Crystal, Symmetry, System, Functional, Remark, Result
Rh(CH2CHCHCH2)Cp adsorbed on Rh(111), -, -, r2SCAN+rVV10//rev-vdW-DF2, "the same calculation in rev-vdW-DF2 missed its lab check on binding energies; some starts fell apart, so it may be short-lived; the slab's lower magnetic state isn't used", Gibbs adsorption energy within the harmonic approximation at 200 °C and 10 Pa -1.98 eV; Gibbs adsorption energy within the harmonic approximation at 300 °C and 10 Pa -1.71 eV; Gibbs adsorption energy within the harmonic approximation at 400 °C and 10 Pa -1.43 eV
adsorbed cyclo[CH(SiH2)CHCHCHCH] on the Si-terminated NbSi2(10-12) surface, -, -, rev-vdW-DF2, this method missed its lab check, "formation energy referenced to gas-phase SiH4, CH4 and H2 3.96 eV"
bare W(110) slab, -, "surface W atom (bonded to 10 W, and to C and Ru of the adsorbate; 0.1 Å above the adsorbate-free surface's top heavy atom) beside reacted tricarbonyl(1,3-cyclohexadiene)ruthenium (split into C8H8O2Ru (on W) and CO (on W)), coverage 0.88 × 10¹⁴ cm⁻²", PBEsol ΔSCF on r2SCAN+rVV10 geometries, "its lab check passed, but had no case like this; other products may be lower", "W 4f7/2 BE (vs. E_F, one-point calibration to experiment) 31.37 eV; XPS chemical shift of W 4f7/2 from the substrate component -0.02 eV"
clean Si(100)-p(2×2) with buckled dimers, -, "N atom (bonded to 2 C, and to Si of the surface) of intact adsorbed pyridine, coverage 0.85 × 10¹⁴ cm⁻²", r2SCAN ΔSCF on r2SCAN+rVV10 geometries, "less sure, as electrons probably drifted into a level that the hole pulls down", N 1s XPS peak position on a binding-energy scale zeroed at the adsorbate-free surface's vacuum level and calibrated with one measured line 405.40 eV
tetragonal Al3Zr, I4/mmm, "randomly distributed Al vacancies, D023 phase, concentration of 16% on the Al sublattice, or 12.0 per 100 total lattice sites", DFT (PBEsol), "a cell changed shape, which a film might not allow; not fully relaxed", "RMS atomic displacement from lattice sites 0.16 Å; largest principal strain against the perfect crystal at equal volume (in any cell, uncertain by up to 2 points) 3.2 %"
gaseous Ta(NtBu)(NEt2)2, -, name: (tert-butylimido)bis(diethylamido)tantalum, ωB97M-V without VV10//ωB97X-D3(BJ), -, μ_tot 2.72 D
gaseous HfF4(SMe2), -, name: (dimethyl sulfide)tetrafluorohafnium, B2GP-PLYP-D3(BJ)//ωB97X-D3(BJ), not checked against measurements, vertical IE 10.30 eV; adiabatic IE to a weakly bound cationic complex of fragments 9.10 eV; adiabatic electron affinity (anion is a weakly bound complex of fragments) 0.72 eV; anion VDE (anion is a weakly bound complex of fragments) 4.62 eV
"Ge(GeH3)3–OH + HF reaction in water (Ge–O cleavage, cluster model of Ge)", -, "3 more waters included explicitly, 1 mol dm⁻³ etchant, proceeds directly with no adduct", ωB97M-V/C-PCM//B3LYP-D4, this method missed its lab check, Gibbs free energy of activation ΔG‡ at 25 °C for the greatest climb from the reactants or any previously reached minimum 83.6 kJ mol⁻¹; log10(k_Eyring/s⁻¹) per bond at 25 °C with 1 mol/L etchant -1.8
Ru(0001) with adsorbed cyclo-C(C)CCHC(CC)CHCH, -, -, optB88-vdW//rev-vdW-DF2, the same calculation in rev-vdW-DF2 missed its lab check, ΔE_f [CH4(g)/H2(g) reference] 10.32 eV
hydroxylated α-cristobalite SiO2(101) surface with a single-silanol density of 4.9 OH/nm², -, "etch step (*NH)2(*O)SiF + HCl(g) → (*NH)(*O)SiClF···*NH2 (HCl adding across the Si-N back bond; NH in place of two of the site's O neighbours), cell area 1.63 nm²", r2SCAN+rVV10, this method missed its lab check on barriers; the saddle covers only part of the step, intrinsic barrier from the adsorbed state 0.55 eV; E_TS − E_separated reactants 0.14 eV; energy barrier for the back reaction 0.21 eV
vacuum-separated Hf0.5Zr0.5O2 (101) slab containing 8 cation planes and constructed from the non-centrosymmetric orthorhombic structure (space group Pca2_1), -, "polar direction c, Hf/Zr/Hf/Zr plane sequence, each surface loses 2 O per 37 Å² cell and gains 2 F per O lost", r2SCAN+rVV10, not checked against measurements; it may have no barrier to the lower form; only metastable, mean bond length of F bound to 1 cation (at the polarization's positive face) 1.89 Å; mean Bader charge of F bound to 1 cation (at the polarization's positive face) -0.68 e; mean cation–F bond length for 2-coordinate F on the positively polarized surface 2.17 Å; mean QTAIM charge of F with 2 nearest-neighbour cations at the polarisation's positive face -0.76 e; mean cation–O bond length for 3-coordinate O on the positively polarized surface 2.09 Å; mean QTAIM charge of O with 3 nearest-neighbour cations at the polarisation's positive face -1.28 e
"aqueous conversion of [ZrF(H2O)7]³⁺ (dodecahedral, singlet) to [ZrF(H2O)6]³⁺ (capped octahedral, singlet)", -, H₂O(l) used to balance the equation, r2SCAN-D4/SMD//B3LYP-D4 with no outer waters, not checked against measurements, standard free energy change ΔG° at 25 °C 11.4 kJ mol⁻¹